Calculated properties

melt-quenched amorphous InGaZnO$_4$ (quench rate 270 K/ps), Ga atom (neighbours O at 1.83, 1.84 and 1.89 Å; H at 1.65 Å; nearest metal Ga at 3.06 Å; 1.65 Å from the defect) at an O vacancy holding two H (charge 0; as two H on metals; the missing O was bonded to 1 In, 1 Ga and 2 Zn; nearest metals Ga at 1.9 Å, Zn at 2.1 Å, Zn at 3.1 Å, In at 3.3 Å and In at 3.4 Å); r2SCAN ΔSCF (remark: not checked against measurements; a learned potential made the glass; includes a lasting rearrangement of the glass); core-level Ga 2p binding-energy shift (relative to its element's mean in the defect-free film) -0.02 eV